{"compound": "non-crystalline InGaZnO4 formed by cooling at 3 kelvin per picosecond", "system": "O atom (bonded to 2 In and 1 Ga; to 2 In and 2 Ga without the defect; 3.31 Å from the defect) at an O vacancy (charge +2; the missing O was bonded to 1 In, 1 Ga and 2 Zn; nearest metals Zn at 1.8 Å, Zn at 1.8 Å, Ga at 2.7 Å, In at 3.0 Å and Zn at 3.0 Å)", "method": "DFT-r2SCAN", "remark": "not checked against measurements; a learned potential made the glass; includes a lasting rearrangement of the glass; without the cell's charged background, about 0.2 eV higher per unit of positive charge; with the core hole its sign may differ", "initial-state chemical shift of the O 1s binding energy from its mean in the defect-free film [eV]": -0.50, "defect-induced initial-state shift in the O 1s binding energy of the same atom [eV]": -0.24}